Calculated properties

According to GGA-PBE, InGaAl2O6 (R3) (+1.6% biaxial strain in the (0001) plane) has a relative change in the (0001) interplanar spacing of -0.983 %.
According to GGA-PBEsol, Mg7Li (P-6m2) (-1.5% (0001) biaxial strain) has a relative change in the (0001) interplanar spacing of 0.781 %.
At the GGA-PBE level, PdAu2In3 (R3m) (+1% (0001) biaxial strain) shows a relative change in the (0001) interplanar spacing of -1.217 %.
At the GGA-PBEsol level, hexagonal Pd2Ge (P-62m) (+1.5% biaxial strain in the (0001) plane) shows a relative change in the (0001) interplanar spacing of -2.922 %.